First-principles data

reaction Ta(N(CH3)2)2(NH)* → Ta(N(CH3)2)(NH)* + N(CH3)2* on N-terminated ε-TaN(10-11) by optB88-vdW//rev-vdW-DF2 (remark: the same calculation in rev-vdW-DF2 missed its lab check) -> intrinsic activation energy of the surface step, from the adsorbed reactant 1.11 eV
binding of Cl⁻ to [AuCl3(H2O)] in water to give [AuCl4]⁻ and H2O by ωB97M-V/SMD//B3LYP-D4 with no outer waters (remark: this method missed its lab check; the method's mean absolute error on like measurements is 8.1 log units) -> log stability constant (log₁₀ K) at 25 °C 16.4, standard Gibbs energy of reaction (Δ_rG°) at 25 °C -93.5 kJ mol⁻¹